We ran HISS+SOC on the (100) surface of Zr2MoGe2 (space group P4/mbm) (10.2 Å film) and found that its calculated Eg is 0.00 eV. When CoPt3(111) surface (space group Pm-3m) (thickness t = 6.6 Å) is calculated with r2SCAN, the calculated Eg is 0.00 eV.